formula & case & theory & remark & core-level F 1s binding-energy shift (relative to F bonded to C in gaseous C4F6, 1.35 Å from its heavy neighbour) [eV] \\
\hline
amorphous SiO2 with 4.1 OH per nm² & F atom (in a molecule with no bond to the surface; bonded to C; F-C 1.36 Å; one of 2 alike) of intact adsorbed hexafluorobutadiene, coverage 0.69 per nm² & HSE06 ΔSCF on r2SCAN+rVV10 geometries & not checked against measurements; one small patch, and a learned potential made the glass; the surface is metastable, as it has a lower form & -0.67 \\